First-principles data

Calculations on Cr3(PO4)2 in P21/c with r²SCAN+U yield a V_zz at the P nucleus of -2.92 ×10²¹ V/m² and a quadrupole asymmetry parameter for phosphorus of 0.14.
With DFT (r2SCAN), we obtain for SrYGa in No. 62 a V_zz at the Ga nucleus of -1.42 ×10²¹ V/m², a quadrupole asymmetry parameter for gallium of 0.74, a Ga quadrupolar coupling constant C_Q (absolute value) of 5.85 MHz and a frequency of the uppermost Ga NQR line of 3.18 MHz.
Calculations on CrF₅ in No. 15 with r²SCAN+U+rVV10 yield a V_zz at the Cr nucleus of -12.0 ×10²¹ V/m², a quadrupole asymmetry parameter for chromium of 0.25, a Cr quadrupolar coupling constant C_Q (absolute value) of 43.4 MHz and a frequency of the uppermost Cr NQR line of 21.9 MHz.
Calculations on Rb₃TeO₄F in No. 215 with DFT (r2SCAN) yield a V_zz at the Rb nucleus of -1.93 ×10²¹ V/m², a quadrupole asymmetry parameter for rubidium of 0.00, a Rb quadrupolar coupling constant C_Q (absolute value) of 6.25 MHz, a frequency of the uppermost Rb NQR line of 3.12 MHz, a V_zz at the Te nucleus of 0.00 ×10²¹ V/m² and a V_zz at the O nucleus of 14.4 ×10²¹ V/m².
Calculations on ScTiCo₂ in No. 123 with DFT (r2SCAN) yield a V_zz at the Sc nucleus of 1.09 ×10²¹ V/m², a quadrupole asymmetry parameter for scandium of 0.00, a Sc quadrupolar coupling constant C_Q (absolute value) of 5.81 MHz, a frequency of the uppermost Sc NQR line of 1.25 MHz, a V_zz at the Ti nucleus of -0.74 ×10²¹ V/m² and a quadrupole asymmetry parameter for titanium of 0.00.
With DFT (r2SCAN), we obtain for Sc₂Rh₃Si in No. 194 a V_zz at the Sc nucleus of 0.87 ×10²¹ V/m², a quadrupole asymmetry parameter for scandium of 0.00, a Sc quadrupolar coupling constant C_Q (absolute value) of 4.64 MHz, a frequency of the uppermost Sc NQR line of 0.994 MHz, a V_zz at the Rh nucleus of -10.5 ×10²¹ V/m² and a quadrupole asymmetry parameter for rhodium of 0.86.
With DFT (r2SCAN), we obtain for Al₅C₃N in No. 194 a V_zz at the N nucleus of -1.38 ×10²¹ V/m², a quadrupole asymmetry parameter for nitrogen of 0.00, a N quadrupolar coupling constant C_Q (absolute value) of 0.683 MHz and a frequency of the uppermost N NQR line of 0.512 MHz.
Calculations on CsCdInBr₄ in No. 11 with r²SCAN+rVV10 yield a V_zz at the In nucleus of -5.19 ×10²¹ V/m², a quadrupole asymmetry parameter for indium of 0.34, an In quadrupolar coupling constant C_Q (absolute value) of 96.8 MHz and a frequency of the uppermost In NQR line of 16.0 MHz.
With DFT (r2SCAN), we obtain for Pd₂CuAg in No. 123 a V_zz at the Pd nucleus of -1.06 ×10²¹ V/m², a quadrupole asymmetry parameter for palladium of 0.00, a Pd quadrupolar coupling constant C_Q (absolute value) of 17.0 MHz, a frequency of the uppermost Pd NQR line of 5.10 MHz, a V_zz at the Cu nucleus of -1.03 ×10²¹ V/m² and a quadrupole asymmetry parameter for copper of 0.00.
Calculations on Sr₃Cu₂Fe₂O₅Se₂ in No. 139 with DFT (r2SCAN) yield a V_zz at the Se nucleus of 6.77 ×10²¹ V/m² and a quadrupole asymmetry parameter for selenium of 0.00.
Calculations on Y₃Mg₂Cu₃ in No. 193 with DFT (r2SCAN) yield a V_zz at the Cu nucleus of 3.03 ×10²¹ V/m², a quadrupole asymmetry parameter for copper of 0.29, a Cu quadrupolar coupling constant C_Q (absolute value) of 16.1 MHz and a frequency of the uppermost Cu NQR line of 8.18 MHz.
Calculations on ScMnNi in No. 74 with DFT (r2SCAN) yield a V_zz at the Sc nucleus of 1.90 ×10²¹ V/m², a quadrupole asymmetry parameter for scandium of 0.43, a Sc quadrupolar coupling constant C_Q (absolute value) of 10.1 MHz, a frequency of the uppermost Sc NQR line of 2.13 MHz, a V_zz at the Mn nucleus of -4.35 ×10²¹ V/m² and a quadrupole asymmetry parameter for manganese of 0.30.
Calculations on TiOSCl₆ in No. 2 with r²SCAN+U+rVV10 yield a V_zz at the Ti nucleus of 1.85 ×10²¹ V/m², a quadrupole asymmetry parameter for titanium of 0.62, a Ti quadrupolar coupling constant C_Q (absolute value) of 11.1 MHz, a frequency of the uppermost Ti NQR line of 2.27 MHz, a V_zz at the O nucleus of 12.2 ×10²¹ V/m² and a quadrupole asymmetry parameter for oxygen of 0.13.
Calculations on Ni₃TiSb₂(PO₄)₆ in No. 146 with r²SCAN+U yield a V_zz at the Ti nucleus of 1.04 ×10²¹ V/m², a quadrupole asymmetry parameter for titanium of 0.00, a Ti quadrupolar coupling constant C_Q (absolute value) of 6.21 MHz and a frequency of the uppermost Ti NQR line of 1.33 MHz.
Calculations on MnCo₂GaC in No. 123 with DFT (r2SCAN) yield a V_zz at the Mn nucleus of -11.5 ×10²¹ V/m², a quadrupole asymmetry parameter for manganese of 0.01, a Mn quadrupolar coupling constant C_Q (absolute value) of 91.8 MHz, a frequency of the uppermost Mn NQR line of 27.5 MHz, a V_zz at the Co nucleus of -3.03 ×10²¹ V/m² and a quadrupole asymmetry parameter for cobalt of 0.41.
Calculations on C19H11NO3 in P-1 with r²SCAN+rVV10 yield a V_zz at the N nucleus of -7.70 ×10²¹ V/m², a quadrupole asymmetry parameter for nitrogen of 0.18, a N quadrupolar coupling constant C_Q (absolute value) of 3.80 MHz and a frequency of the uppermost N NQR line of 3.02 MHz.
With r²SCAN+rVV10, we obtain for Ta₂RhSe₆ in No. 12 a V_zz at the Rh nucleus of 6.93 ×10²¹ V/m², a quadrupole asymmetry parameter for rhodium of 0.65, a V_zz at the Ta nucleus of 7.22 ×10²¹ V/m², a quadrupole asymmetry parameter for tantalum of 0.81, a Ta quadrupolar coupling constant C_Q (absolute value) of 553 MHz and a frequency of the uppermost Ta NQR line of 110 MHz.
With DFT (r2SCAN), we obtain for V₂MoRh₃ in No. 123 a V_zz at the V nucleus of 1.27 ×10²¹ V/m², a quadrupole asymmetry parameter for vanadium of 0.00, a V quadrupolar coupling constant C_Q (absolute value) of 1.60 MHz and a frequency of the uppermost V NQR line of 0.343 MHz.
Calculations on La₁₁Zn₄In₉ in No. 65 with DFT (r2SCAN) yield a V_zz at the Zn nucleus of -1.41 ×10²¹ V/m², a quadrupole asymmetry parameter for zinc of 0.72, a Zn quadrupolar coupling constant C_Q (absolute value) of 4.16 MHz and a frequency of the uppermost Zn NQR line of 1.15 MHz.
Calculations on BaAu2GaSn in P4/nmm with DFT (r2SCAN) yield a V_zz at the Ba nucleus of 1.88 ×10²¹ V/m², a quadrupole asymmetry parameter for barium of 0.00, a Ba quadrupolar coupling constant C_Q (absolute value) of 10.7 MHz, a frequency of the uppermost Ba NQR line of 5.35 MHz, a V_zz at the Ga nucleus of -3.59 ×10²¹ V/m² and a quadrupole asymmetry parameter for gallium of 0.00.
Calculations on CrPdAl₂ in No. 123 with DFT (r2SCAN) yield a V_zz at the Cr nucleus of 1.28 ×10²¹ V/m², a quadrupole asymmetry parameter for chromium of 0.00, a Cr quadrupolar coupling constant C_Q (absolute value) of 4.66 MHz, a frequency of the uppermost Cr NQR line of 2.33 MHz, a V_zz at the Pd nucleus of -0.83 ×10²¹ V/m² and a quadrupole asymmetry parameter for palladium of 0.00.
With r²SCAN+rVV10, we obtain for Pm₂TeS₂ in No. 164 a V_zz at the Te nucleus of -2.53 ×10²¹ V/m², a quadrupole asymmetry parameter for tellurium of 0.00, a V_zz at the S nucleus of -0.89 ×10²¹ V/m², a quadrupole asymmetry parameter for sulfur of 0.00, a S quadrupolar coupling constant C_Q (absolute value) of 1.49 MHz and a frequency of the uppermost S NQR line of 0.744 MHz.
With DFT (r2SCAN), we obtain for Nb₆CoRu₅ in No. 12 a V_zz at the Co nucleus of 1.81 ×10²¹ V/m², a quadrupole asymmetry parameter for cobalt of 0.94, a Co quadrupolar coupling constant C_Q (absolute value) of 18.4 MHz and a frequency of the uppermost Co NQR line of 3.56 MHz.
With DFT (r2SCAN), we obtain for Y₂MnScS₆ in No. 14 a V_zz at the Y nucleus of -6.29 ×10²¹ V/m², a quadrupole asymmetry parameter for yttrium of 0.42, a V_zz at the Mn nucleus of -2.45 ×10²¹ V/m², a quadrupole asymmetry parameter for manganese of 0.42, a Mn quadrupolar coupling constant C_Q (absolute value) of 19.6 MHz and a frequency of the uppermost Mn NQR line of 5.69 MHz.
With DFT (r2SCAN), we obtain for La₃RuIn in No. 194 a V_zz at the La nucleus of 8.40 ×10²¹ V/m², a quadrupole asymmetry parameter for lanthanum of 0.48, a La quadrupolar coupling constant C_Q (absolute value) of 41.9 MHz, a frequency of the uppermost La NQR line of 8.76 MHz, a V_zz at the Ru nucleus of -16.4 ×10²¹ V/m² and a quadrupole asymmetry parameter for ruthenium of 0.00.
With DFT (r2SCAN), we obtain for Fe₄InSb₁₂ in No. 204 a V_zz at the Fe nucleus of 5.95 ×10²¹ V/m², a quadrupole asymmetry parameter for iron of 0.00, a V_zz at the In nucleus of 0.00 ×10²¹ V/m², a V_zz at the Sb nucleus of -18.8 ×10²¹ V/m², a quadrupole asymmetry parameter for antimony of 0.62 and a Sb quadrupolar coupling constant C_Q (absolute value) of 247 MHz.
With r²SCAN+U+rVV10, we obtain for RbAgMoBr6 in C2/c a V_zz at the Rb nucleus of -3.19 ×10²¹ V/m², a quadrupole asymmetry parameter for rubidium of 0.07, a Rb quadrupolar coupling constant C_Q (absolute value) of 10.3 MHz, a frequency of the uppermost Rb NQR line of 5.15 MHz, a V_zz at the Ag nucleus of -8.76 ×10²¹ V/m² and a quadrupole asymmetry parameter for silver of 0.06.
Calculations on Ni₂IrPdSi₂ in No. 99 with DFT (r2SCAN) yield a V_zz at the Ni nucleus of 1.93 ×10²¹ V/m², a quadrupole asymmetry parameter for nickel of 0.41, a Ni quadrupolar coupling constant C_Q (absolute value) of 7.56 MHz, a frequency of the uppermost Ni NQR line of 3.88 MHz, a V_zz at the Pd nucleus of -4.88 ×10²¹ V/m² and a quadrupole asymmetry parameter for palladium of 0.00.
With DFT (r2SCAN), we obtain for BaAg₂Nb₂O₇ in No. 44 a V_zz at the Nb nucleus of 3.21 ×10²¹ V/m², a quadrupole asymmetry parameter for niobium of 0.61, a Nb quadrupolar coupling constant C_Q (absolute value) of 24.8 MHz and a frequency of the uppermost Nb NQR line of 4.01 MHz.
Calculations on Zr₃CoCu₂ in No. 65 with DFT (r2SCAN) yield a V_zz at the Co nucleus of -0.87 ×10²¹ V/m², a quadrupole asymmetry parameter for cobalt of 0.84, a Co quadrupolar coupling constant C_Q (absolute value) of 8.85 MHz, a frequency of the uppermost Co NQR line of 1.75 MHz, a V_zz at the Cu nucleus of 0.15 ×10²¹ V/m² and a quadrupole asymmetry parameter for copper of 0.62.
Calculations on NiIn(BO₃)₂ in No. 2 with r²SCAN+U yield a V_zz at the Ni nucleus of -5.82 ×10²¹ V/m², a quadrupole asymmetry parameter for nickel of 0.13, a Ni quadrupolar coupling constant C_Q (absolute value) of 22.8 MHz, a frequency of the uppermost Ni NQR line of 11.4 MHz, a V_zz at the In nucleus of -8.70 ×10²¹ V/m² and a quadrupole asymmetry parameter for indium of 0.26.
Calculations on Y₂Pd₃AgSn₄ in No. 115 with DFT (r2SCAN) yield a V_zz at the Y nucleus of 3.70 ×10²¹ V/m², a quadrupole asymmetry parameter for yttrium of 0.07, a V_zz at the Ag nucleus of -0.25 ×10²¹ V/m² and a quadrupole asymmetry parameter for silver of 0.00.